At the r²SCAN+rVV10 level, the reaction [C6H6N]* + Hf(OiPr)4 → OiPr* + [C6H6N]Hf(OiPr)3 (Hf(OiPr)4 = tetraisopropoxohafnium) at a full inhibitor layer of aniline (bound by aniline + OH* → C6H6N* + H2O; 4.2 per nm²) on amorphous HfO<sub>2</sub> surface with an OH density of 6.7 nm⁻² (1.19 nm² cell) (remark: not checked against measurements; from a constrained structure, not a true saddle; one patch of a glass that a learned potential made) shows a ΔE‡ relative to the separated reactants of 0.57 eV.